Simulation summary

When orthorhombic K2NaInP2 (#72) is calculated with HSE06, the static dielectric constant is 12.2.

We ran OFR2 on cubic TaMnCo4 (#216) and found that its net magnetic moment is 1.35 μB per atom.